Calculated properties

DFT (r2SCAN) gives the oxygen–silicon complex (O(i)–Si(Hf)) in ferroelectric orthorhombic hafnium dioxide (q = +1, point group C1) an O-O bond distance at the defect site of 1.337 Å, an average Si–O bond length over 3 bonds to the defect Si of 1.762 Å and a total magnetic moment (spin contribution) of 1 μ_B.
LAK on r2SCAN geometries predicts that a Zn atom (bonded to 5 O at 1.96 to 2.48 Å) in amorphous GaZnO_x (Ga/Zn = 5/1) (quenched, defect-free, sample ID 6) (remark: such values missed their lab check; a learned potential made the glass) has a ⁶⁷Zn quadrupole coupling C_Q (eQV_zz/h) of 19.4 MHz.
CCSD(T) with measured sublimation enthalpies gives the reaction MoCp2Cl2(g) + 2 CH3CH(CH3)OH(g) → Mo(s) + 2 CpH(g) + 2 CH3C(CH3)O(g) + 2 HCl(g) a ΔH(298 K) of reaction of 2.03 eV.
hybrid DFT (HSE06) gives the sulfur–calcium complex (SN–CaGa) in hexagonal gallium(III) nitride (charge +1, spin 1/2, about Cs symmetry, nucleus: Ga with 4 N at 1.93 to 1.95 Å, 4.64 Å from the atom with the most spin, mean of 2 alike) (remark: the isotropic part lacks core polarization) an A_iso(⁶⁹Ga) of -5.17 MHz and an axial hyperfine coupling constant b of ⁶⁹Ga (with A∥ = a + 2b) of 3.12 MHz.
DFT (PBEsol) gives tetragonal (P42/nmc) ZrO2 with Ce on 12.5% of the cation sites (clamped to the polar phase's (111) plane at +2% biaxial strain, in its own lowest orientation, one quasi-random Zr28Ce4O64 cell) (remark: the same calculation in r2SCAN+rVV10 missed its lab check; the tetragonal cell is distorted, and is tetragonal only on average) an energy relative to the polar o-phase (Pca2_1) film of -0.9 meV per formula unit.
HSE06-D3(BJ) predicts that the band of the Si-O stretch of OH bonded to Si (mixed with the motion of the slab's own bonds; 3 modes per cell) at the reacting site after the step O-H* + HfI4 → O-HfI3* + HI on (101) surface of α-cristobalite SiO2 with 4.9 Q³ silanols/nm² (lateral cell size 1.6 nm²) (remark: the product may have lower forms) has an avg. bond length (stretching bonds) of 1.617 Å.
ωB97X-D3(BJ) predicts that the reactant complex of the gas-phase ligand exchange IrF6 + Al(N(CH3)2)3 → Ir(N(CH3)2)F5 + Al(N(CH3)2)2F (quartet) (remark: spin-contaminated) has a length of the Ir–F bond that is cleaved in the reaction of 2.10 Å, a Mayer bond order of the reaction's scissile Ir–F bond of 0.30, a length of the Al–N bond that is cleaved in the reaction of 2.03 Å, a Mayer bond order of the reaction's scissile Al–N bond of 0.53, a d(Ir–N) for the bond formed by the reaction of 3.92 Å and an Ir–N Mayer BO (bond made in the reaction) of 0.00.
r2SCAN on r2SCAN+rVV10 geometries gives a Ti atom (in C6H18N3Ti; bonded to 3 N, and to 2 N of the surface) of the adsorbed product of the step Ti(NMe2)4 → Ti(NMe2)3* + NMe2* on clean (10-10)-oriented AlN surface (coverage 1.08 × 10¹⁴ cm⁻²) (remark: the product may have lower forms) a Bader effective charge of titanium in the ground state of 2.02 e.
B3LYP-D4/C-PCM gives the cleavage of the Si-H bond of SiH2(GeH3)-H (a cluster model of SiGe) by HF with H3O⁺ in aqueous solution (direct mechanism with no adduct intermediate, 3 additional explicit waters, preformed etchant complex at 1 mol/L) (remark: this method missed its lab check) a free-energy increase ΔG at 25 °C between the two states identified by ωB97M-V as setting the barrier of 111.1 kJ mol⁻¹.
HSE06 at r2SCAN's lattice predicts that the silicon–fluorine complex (SiIn–FO) in cubic indium sesquioxide (charge +2, C1 symmetry, local vibrational mode: the 3rd highest of 5) (remark: its lab check passed, but had no case like this) has a harmonic vibrational frequency of 754 cm⁻¹.
RPBE//rev-vdW-DF2 gives the reaction Cu(hfac)(cod)* → Cu(CF3C(O)CC(CF3)O)(cod)* + H* on Al-terminated θ-CuAl2(001) precovered with 21.9 Cu per nm² (1.83 nm² cell, cod: 1,5-cyclooctadiene, hfac: hexafluoroacetylacetonate) (remark: the barrier may be far too high, as the path may not begin at the reactant's lowest pose; counts from the reactant's rearranged layer; the top may be too high, as its layer is in a higher form than the reactant's; the layer is metastable; the clean surface was searched harder than the layer; it binds differently on the clean surface) a ΔΔE_TS (covered − clean, each vs. gas phase) of 0.25 eV.
r2SCAN+rVV10 gives lithium and gallium co-doped ZnO, rocksalt phase, at 25% and 25% of the cation sites, respectively (σ = 0, single SQS configuration, Zn24Li12Ga12O48) an effective number of nearest neighbors of O of 5.6 and a mean bond length around O of 2.078 Å.